First-principles data

Formula	Space group	Case	Method	Remark	Result
RuHfSr2O6	P4/mbm, #127	(001) biaxial strain, ε = -1%	DFT (LDA)	-	density of states within about 0.4 eV of the Fermi level 0.340 states/eV per atom; energy relative to the unstrained cell 3.191 meV/atom; mean in-plane stress, positive in tension -4.116 GPa
TiZr2HfS8	R3m, #160	-	DFT (LDA)	-	density of states within about 0.4 eV of the Fermi level 0.322 states/eV per atom
Hf3Nb2Al3	P63/mcm	on the lattice of Ti3Nb2Al3	DFT-PBEsol	-	density of states within about 0.4 eV of the Fermi level 0.679 states/eV per atom
TaSi5C6	P31m	-	DFT-r2SCAN	doubtful	density of states within about 0.4 eV of the Fermi level 0.249 states/eV per atom